Calculated properties

Task: estimate the r2SCAN result for InSb (F-43m) with Be on 1.56% of the In sites (2.3×10²⁰ cm⁻³) (periodic array of neutral dopants, at the undoped r2SCAN+rVV10 lattice, no spin-orbit coupling) (remark: not checked against measurements).
Answer: dopant scattering strength for holes 0.18 eV from the band edge at scattering vector 0.42 Å⁻¹, as rms matrix element times cell volume 20 eV Å³

Q: What does G0W0@ωB97X-D3(BJ)//ωB97X-D3(BJ) give for gaseous SiMe(NH2)3 (name: triamino(methyl)silane)?
A: The binding energy of the occupied level numbered 7 from the HOMO, degenerate sets counted once is 14.2 eV, the binding energy of the occupied level numbered 8 from the HOMO, degenerate sets counted once is 14.5 eV, the binding energy of the occupied level numbered 9 from the HOMO, degenerate sets counted once is 16.2 eV, the binding energy of the occupied level numbered 10 from the HOMO, degenerate sets counted once is 16.6 eV and the binding energy of the occupied level numbered 11 from the HOMO, degenerate sets counted once is 17.4 eV.

Task: estimate the rev-vdW-DF2 result for the dissociation of adsorbed CH$_{3}$CH(CH$_{2}$)NC(CH$_{3}$)NCH(CH$_{3}$)CH$_{3}$ into adsorbed CH$_{3}$CH(CH$_{2}$)NC(CH$_{2}$)NCH(CH$_{3}$)CH$_{3}$ and H on Ni/Si-terminated NiSi(010) (b < a < c setting).
Answer: length of the breaking C-H bond in the transition state 1.61 Å, magnitude of the imaginary frequency at the transition state in the rigid-slab approximation 758 cm-1, net QTAIM charge on the adsorbate in the transition state -1.90 e and change in forward activation energy on including zero-point energy -0.22 eV

Task: estimate the G0W0@ωB97X-D3(BJ)//ωB97X-D3(BJ) result for gaseous W(vinyl)Cl5 (name: pentachloro(vinyl)tungsten) (remark: not checked against measurements).
Answer: binding energy of the occupied level numbered 19 from the HOMO, degenerate sets counted once 24.9 eV, binding energy of the occupied level numbered 20 from the HOMO, degenerate sets counted once 25.2 eV and binding energy of the occupied level numbered 21 from the HOMO, degenerate sets counted once 25.8 eV

Q: What does HSE06 on r2SCAN geometries give for an O atom (bonded to 2 In and 1 Zn; to 2 In and 2 Zn without the defect; 3.98 Å from the defect) at interstitial H (charge -1; as a hydroxyl; nearest metals Zn at 2.3 Å, Zn at 2.4 Å, In at 2.4 Å, Zn at 2.5 Å and Ga at 3.3 Å) in amorphous mixed oxide of indium, gallium and zinc in the atomic proportions 2:1:2 (remark: such values missed their lab check; a learned potential made the glass; it may ionize in a larger cell; metals trap two of the electrons, and in HSE06 such forms are almost never as stable as charge +1)?
A: The ¹⁷O quadrupolar coupling constant C_Q is 4.16 MHz.

Q: What does ωB97M-V/SMD//B3LYP-D4 give for the third transition state in the aqueous cleavage of the Si-Si bond of SiH(SiH3)(OH)-SiH3 (a cluster model of silicon) by F⁻ with NH4⁺ (3 further explicit waters, etchant at 1 mol/L, its parts already together, associative path; at this point: H transfer)?
A: The q$_{IAO}$(central Si) is 1.27 e and the intrinsic atomic orbital (IAO) charge of the departing silicon is -0.08 e.

Task: estimate the HSE06 result for a Pd interstitial defect in monoclinic boron carbide in Cm, no. 8.
Answer: nearest-neighbour Pd–B distance, charge state +2 1.96 Å, nearest-neighbour Pd–B distance, charge state +1 1.96 Å, nearest-neighbour Pd–B distance, charge state 0 2.00 Å and nearest-neighbour Pd–B distance, charge state -2 1.97 Å

Q: What does rev-vdW-DF2 give for the band of the Hf-N stretch of NH2 bonded to Hf (the lower in wavenumber of 2 such; one mode per cell) at the reacting site after the step N-HfCl2(NH2)* + NH3 → N-HfCl(NH2)2* + HCl (earlier: HfCl4 binds at N-H and loses Cl as HCl, then NH3 replaces the grafted group's Cl with NH2, releasing HCl) on β-Si$_{3}$N$_{4}$(0001) surface terminated with 6.0 NH$_{2}$ and 6.0 NH per nm² (simulation cell of 1.5 nm²) (remark: such values missed their lab check in r2SCAN+rVV10; the product may have lower forms; less sure, as it couples to atoms that were held)?
A: The band position (harmonic approximation) is 472 cm-1.

Q: What does r2SCAN give for F migration by the interstitial mechanism in Re in P63/mmc (at the highest saddle for diffusion along [001], F next to 3 Re)?
A: The QTAIM atomic charge q(F) is -0.75 e and the F Bader volume is 6.6 Å^3.

Task: estimate the r2SCAN result for Mg-for-W substitution at the (114)[1$\bar{1}$0] symmetric tilt grain boundary in WSi$_{2}$ with the C11b structure (W substitutional site, 1.1 Å off the boundary plane, 1 solute/0.82 nm²) (remark: not checked against measurements).
Answer: ΔE$_{seg}$ from a substitutional site in bulk WSi$_{2}$ (negative = attractive) -1.29 eV

Task: estimate the HSE06-D3(BJ)//r2SCAN+rVV10 result for the ligand transfer F* + Hacac → acac* + HF, which hands acac to the added Hf atom (originally bonded to 6 F) on HfF4(100) with one added HfF4 unit (1.52 nm² cell) (remark: not checked against measurements).
Answer: reactant adsorption energy before reaction (negative means binding) -1.88 eV, ΔE (separated reactants → separated products) -0.88 eV, energy of the adsorbed products relative to the separated reactants, before desorption -1.27 eV, energy to desorb the gaseous product 0.39 eV and energy of the separated products relative to the separated reactants, in the most stable surface configuration found -1.12 eV

Q: What does HISS give for Au on Cd's site in zinc-blende CdTe in F-43m (net spin 1 μB at charge 0 and 0 μB at charge -1) (remark: from an extrapolated curve; such barriers missed their lab check, and real ones can be far lower)?
A: The height of the crossing point above the initial-state minimum in the configuration coordinate diagram, hole capture at q = -1 is 0.13 eV.

Task: estimate the TASK result for a Se vacancy near the interface of h-BN on monolayer WSe2 (1.6 Å into the monolayer WSe2 from interface 1) (remark: one site in one model; includes a wider rearrangement of the stack; the same calculation in HSE06 missed its lab check).
Answer: thermodynamic charge transition level ε(0/-1) relative to the valence band maximum of monolayer WSe$_{2}$ 1.14 eV

Task: estimate the HSE06 result for the N-H pair (N$_\text{O}$–H$_\text{i}$) in alpha-quartz silica (overall spin moment 1 μB when the defect charge is +1, 0 μB when it is 0) (remark: such values missed their lab check).
Answer: relaxation energy in charge state +1, from the equilibrium geometry of charge state 0 1.22 eV, S (q = +1, from the q = 0 geometry) 22, effective phonon energy ħΩ in charge state +1, along the +1/0 configuration coordinate 46 meV, relaxation energy in charge state 0, from the equilibrium geometry of charge state +1 1.41 eV, S (q = 0, from the q = +1 geometry) 23 and effective phonon energy ħΩ in charge state 0, along the +1/0 configuration coordinate 53 meV

Q: What does ωB97M-V/SMD//B3LYP-D4 give for the H$_{3}$PO$_{4}$-assisted hydrolysis of the Si–H bond in Si(OH)$_{3}$-H in aqueous solution (with 3 extra explicit water molecules and 1 M etchant, via an associative route) (remark: this method missed its lab check; the change with temperature is unreliable)?
A: The Δ‡G at 80 °C (greatest increase from the reactants or any preceding local minimum) is 116.1 kJ/mol, the log10 of the reaction rate per bond in 1/s from the Eyring equation at 80 °C with 1 M etchant is -4.3, the Δ‡G at 160 °C (greatest increase from the reactants or any preceding local minimum) is 132.3 kJ/mol and the log10 of the reaction rate per bond in 1/s from the Eyring equation at 160 °C with 1 M etchant is -3.0.

Q: What does TASK on r2SCAN geometries give for GaSb (F-43m) at a substitutional Se doping level of 2.7×10²⁰ cm⁻³ (Sb-site dopant fraction x = 1.56%) (periodic doping, neutral charge state, lattice vectors held at pristine r2SCAN+rVV10 values, SOC off) (remark: not checked against measurements)?
A: The shift of the lowest split CBM level upon doping is -0.250 eV, the spectral weight of the lowest level of the split conduction band edge is 52 %, the doping-induced energy shift of the second level from the bottom of the split CB edge manifold is 0.088 eV and the spectral weight of the second-lowest level formed by splitting of the conduction band edge E$_{c}$ is 42 %.